Simulation summary

At the GGA-PBE level, cubic perovskite cesium cadmium fluoride (Pm-3m) shows a formation energy of -2.44 eV/atom. According to PET-MAD, by classical dynamics, LiAlO2 (I-42d) (element: Li, temperature: 1200, vacancies: 2) has a log10 of Li's tracer diffusion coefficient (or its upper limit) at 1200 K with 2% of its sites empty, in dynamics under a universal potential of -6.17 cm²/s and a log10 of Li's ionic conductivity (or its upper limit) at 1200 K with 2% of its sites empty, in dynamics under a universal potential of -1.38 S/cm. According to r2SCAN+rVV10, UNa3Cl7 (P6_3mc) has a density of 3.39 g/cm³, an energy above competing phases of 52 meV/atom and a cohesive energy of 3.81 eV/atom. According to r²SCAN, RaSi7P10 (P1) (without spin polarization) has a volume of 20.9 Å³/atom. According to r2SCAN+U, FeIBr (Cm) has a formation energy of -0.61 eV/atom. According to r²SCAN, BeNi6Si2 (P-62m) (without spin polarization) has a volume of 10.2 Å³/atom. According to r2SCAN+U, Fe3Na4O7 (C2) has a volume of 14.6 Å³/atom. At the r²SCAN level, MnRu2Ge (Cmcm) shows a formation energy of -0.30 eV/atom.